According to EAM (force field), the Co-Ni compound Co3Ni (space group P4/mmm, #123) has a lowest ω_opt(Γ) (< 0 if imaginary) of 145.4 cm-1. At the WC level, the Ta-Cu-Al compound TaCu4Al3 (space group P4/mmm, #123) shows a density of states N(E) averaged over approximately EF ± 0.2 eV of 0.243 states/eV per atom. According to PBEsol, the Fe-Pt-Ni compound Fe3PtNi4 (space group C2/m, #12) (remark: without LO-TO splitting) has a highest-frequency Γ mode without LO–TO splitting of 273 cm-1. At the PET-OMAD-S (machine-learned potential) level, the beryllium cadmium sulfide BeCd3S4 (space group I-42m, #121) shows an average volume per atom of 21.5 A^3/atom. At the MACE-MPA-0 (machine-learned potential) level, Cu2MnGeSe4 (space group Pmn21) shows an average volume per atom of 22.9 A^3/atom. According to HSE06, SnAsO4F (space group C2/m) has an average volume per atom of 14.5 A^3/atom. At the r²SCAN level, Ni5CuAl4 (space group P4/mmm) (on the lattice of Ni5CuGa4) shows a density of states N(E) averaged over approximately EF ± 0.2 eV of 0.449 states/eV per atom. At the LDA level, C2H12B2N2 (space group P21/c, #14) (pressure: 6 GPa) shows a theoretical Eg of 5.55 eV. At the PBEsol+DMFT level, the Ti-Ru-Al compound TiRu2Al5 (space group Pmmm, #47) shows a largest screened d-shell local moment in the paramagnetic phase of 0.098 μ_B, a largest instantaneous d-shell magnetic moment of 1.594 μ_B and a quasiparticle mass renormalization of 1.091. According to MACE-MPA-0 (machine-learned potential), the tantalum vanadium nitride TaVN2 (space group P-3m1, #164) (remark: without LO-TO splitting) has a highest-frequency Γ mode without LO–TO splitting of 468 cm-1. At the PBEsol level, the Zr-Fe-Co compound Zr2Fe3Co (space group P63/mmc, #194) shows a volumetric mass density of 8.314 g/cc, an average nearest-neighbor distance ⟨dNN⟩ of 2.558 Å, a lattice constant a of 4.837 Å, a unit-cell edge length c of 8.061 Å and a Zr-site bond length averaged over the 16 nearest neighbours of 2.887 Å. At the PET-OMAD-S (machine-learned potential) level, ordered Cs0.75Na0.25Te (space group Immm, #71) (uniaxial [001] strain of +0.8%) shows an average volume per atom of 46.5 A^3/atom.